| Compound | Space group | Functional | Result |
|---|---|---|---|
| TiNiSi-type YPdAl | - | DFT (r2SCAN) | V/N 19.8 Å^3/atom |
| CoPdPt2 | No. 160 | DFT (r2SCAN) | modulus of elasticity in shear 85 GPa; tensile modulus 226 GPa |
| LaRu2SbN | No. 63 | DFT (r2SCAN) | incompressibility 149 GPa |
| TaW2C3 | No. 194 | DFT (r2SCAN) | V/N 10.6 Å^3/atom |